Computed values

Within r²SCAN+rVV10, the reaction O-H* + Mo(NMe2)4 → O-Mo(NMe2)3* + HNMe2 (Mo(NMe2)4 = tetrakis(dimethylamido)molybdenum) on non-crystalline HfO2 with 6.7 surface OH groups per square nanometer (in-plane cell area 1.19 nm²) (remark: its electronic state is in doubt; one patch of a glass that a learned potential made) is found to have a Bader charge of the reacting O atom at the transition state of -1.29 e, a Bader charge of the reacting H atom at the transition state of 0.56 e, a Bader charge of the reacting Mo atom at the transition state of 2.00 e and a Bader charge of the reacting N atom at the transition state of -1.19 e.